Within BEEF-vdW, a film with its surfaces parallel to the (110) planes of Hf$_3$RuPd$_2$ (with a thickness of about 9 Å) is found to have a work function Φ of 4.19 eV. Within TASK, a (100)-oriented surface of BaScP (space group #129) (slab thickness = 10.5 Å) is found to have a work function Φ of 2.65 eV. Within HSE06, a (10$\bar{1}$0)-oriented surface of Sc$_3$Rh$_4$Cu (space group #166) (slab thickness = 3.8 Å) is found to have a work function Φ of 3.67 eV. A film with its surfaces parallel to the (11$\bar{2}$0) planes of WMoGe$_2$ (roughly 10 Å in thickness, outermost Ge sites occupied by C) was studied in PBEsol, where its work function Φ equals 3.98 eV. The (100) surface of ZrTaRu (space group I4mm) (11.1 Å film) was studied in OFR2, where its work function Φ equals 3.86 eV. A (001)-oriented surface of V$_3$B$_3$C (space group #63) (slab thickness = 7.4 Å) was studied in r²SCAN, where its work function Φ equals 4.52 eV. The (11-20) surface of Nb4V2Mo3 (space group P-3m1) (9.0 Å film) was studied in r2SCAN+SOC, where its work function Φ equals 4.56 eV. A (100)-oriented surface of Ag$_5$Sn (space group #65) (slab thickness = 8.4 Å) was studied in WC (remark: doubtful), where its work function Φ equals 4.23 eV.